DFT results

With HSE12, we obtain for the (10-10) surface of Pb4S2SeTe in R-3m (3.7 Å film) a calculated band gap of 1.26 eV.
With HSE, we obtain for the (110) facet of Ti2CrCo in No. 123 (4.2 Å thick film) a calculated band gap of 0.00 eV.
Calculations on Mg2ZnCd2O5 in No. 8 with HSEsol yield a calculated band gap of 2.27 eV.
Calculations on the (110) facet of Pd3Se in No. 63 (13.6 Å thick film) with HISS yield a calculated band gap of 0.00 eV.